Simulation summary

With r2SCAN+rVV10, we obtain for P-3m1 MgCl2(0001) on R3m InSe(0001) an interface separation energy of 0.178 J/m^2, a shortest distance across the interface of 3.56 Å and a potential step due to the interface dipole of -0.0548 eV. With HSE06 hybrid DFT, we obtain for In2AlP3 (Imm2) a calculated energy band gap of 2.18 eV. With r2SCAN+rVV10, we obtain for CaHCl(001) covered by Ir(100) (remark: this method failed a lab check: work of separation) an interface separation energy of 0.801 J/m^2. With r2SCAN+rVV10, we obtain for I4/mmm Na4OI2(001) on Fm-3m NaI(100) an interface separation energy of 0.377 J/m^2, a shortest distance across the interface of 3.18 Å and a potential step due to the interface dipole of -0.0603 eV. Calculations on InP(111)A covered by Rb2O(111), fit 3 with r2SCAN+rVV10 yield an interface separation energy of 0.860 J/m^2, a shortest distance across the interface of 1.61 Å and a potential step due to the interface dipole of -3.18 eV. With r2SCAN+rVV10, we obtain for I-42d CuInS2(101) on Fm-3m BaO(100) an interface separation energy of 0.553 J/m^2, a shortest distance across the interface of 2.03 Å and a potential step due to the interface dipole of 1.69 eV. With r2SCAN+rVV10, we obtain for K2PdCl4(100) covered by bcc W(110) a shortest distance across the interface of 2.47 Å and a potential step due to the interface dipole of 1.54 eV. Calculations on Mn2Au(103) covered by hexagonal La(0001) with r2SCAN+rVV10 yield an interface separation energy of 2.49 J/m^2, a shortest distance across the interface of 2.95 Å and a ΔΦ (film relative to the substrate) of -1.09 eV. Calculations on a KBr(100)/Rb2P3(001) junction with r2SCAN+rVV10 with HSE06 band edges yield a valence-band offset (film minus the substrate) of -4.81 eV and a conduction-band offset (film minus the substrate) of -0.647 eV. Calculations on Si0.46875Ge0.40625Sn0.125/Ge on Ge(110) with HSE06 + SOC yield a conduction-band offset (second layer minus the first layer) of 0.122 eV, a valence-band offset (first layer minus the second layer) of -0.194 eV, a calculated energy gap of the first layer of 0.789 eV and a calculated energy gap of the second layer of 0.716 eV. Calculations on P6/mmm TaB2(0001) on P63mc CdS(10-10) with r2SCAN+rVV10 with HSE06 band edges (remark: this method failed a lab check: a barrier's change between two metals on one substrate) yield a Schottky barrier height for electrons of 0.474 eV and a Schottky barrier height for holes of 1.72 eV. With r2SCAN+rVV10 with HSE06 band edges, we obtain for a PrCd(111)/hexagonal MoS2(0001) stack (remark: this method failed a lab check: a barrier's change between two metals on one substrate; 4f levels left out) a Schottky barrier height for electrons of 0.452 eV and a Schottky barrier height for holes of 0.994 eV. With r2SCAN+rVV10, we obtain for CsIr2Sb2 (I4/mmm) a magnetic moment of 0.00 μB/atom. With r2SCAN+rVV10, we obtain for Fm-3m Ag(100) on R-3m NaScO2(10-14) a shortest distance across the interface of 2.49 Å and a potential step due to the interface dipole of 1.32 eV. With r2SCAN meta-GGA, we obtain for Nb3GaC (Cmcm) a bulk modulus B of 209 GPa. With r2SCAN+rVV10, we obtain for Fm-3m Cu(111) on F-43m GaP(111)B a shortest distance across the interface of 2.29 Å and a potential step due to the interface dipole of -0.781 eV. Calculations on Pd7Se2(10-1) covered by Au(111) with r2SCAN+rVV10 yield an interface separation energy of 2.36 J/m^2, a shortest distance across the interface of 2.60 Å and a ΔΦ (film relative to the substrate) of 0.192 eV. Calculations on Fm-3m TiN(100) on Fm-3m HfO2(111) with r2SCAN+rVV10 with HSE06 band edges (remark: this method failed a lab check: a barrier's change between two metals on one substrate) yield a Schottky barrier height for electrons of 0.615 eV and a Schottky barrier height for holes of 4.82 eV. When TiN on HfO2 is measured, the Schottky barrier for electrons is 2.6 eV (polycrystalline ALD film). When TiN on HfO2 (monoclinic) is measured, the Schottky barrier for holes is 3.7 eV (film, insulator valence band maximum below TiN Fermi level, synchrotron valence band photoemission). Calculations on rhombohedral Ga2O3(01-12) covered by BaTiF6(10-10), fit 2 with r2SCAN+rVV10 yield an interface separation energy of 1.03 J/m^2, a shortest distance across the interface of 1.82 Å and a potential step due to the interface dipole of -0.0901 eV. Calculations on α-selenious anhydride with r2SCAN+rVV10 yield a r2SCAN+rVV10 work of adhesion Wad with Ag(111) of 0.45 J/m^2, a γ_int with Ag(111) (r²SCAN+rVV10) of 1.17 J/m^2 and a r2SCAN+rVV10 wetting ratio with Ag(111) of 0.19. With r2SCAN+rVV10 with HSE06 band edges, we obtain for Pnma PtGe(101) on Pna21 BeSiN2(010), fit 2 (remark: this method failed a lab check: a barrier's change between two metals on one substrate) a Schottky barrier height for electrons of 3.49 eV and a Schottky barrier height for holes of 3.02 eV. With HSE06 + SOC, we obtain for the interface of In0.25Ga0.75As0.625Sb0.375 with GaSb, coherently strained to (001)-oriented InAs a conduction-band offset (second layer minus the first layer) of 0.588 eV, a valence-band offset (first layer minus the second layer) of -0.170 eV, a calculated energy gap of the first layer of 0.192 eV and a calculated energy gap of the second layer of 0.610 eV. Calculations on Si(110) covered by Zn2PN3(100) with r2SCAN+rVV10 yield an interface separation energy of 2.07 J/m^2, a shortest distance across the interface of 1.79 Å and a potential step due to the interface dipole of -1.22 eV. Calculations on AgAuF4(110) covered by CdSiAs2(110) with r2SCAN+rVV10 yield an interface separation energy of 1.82 J/m^2, a shortest distance across the interface of 1.60 Å and a potential step due to the interface dipole of -0.383 eV.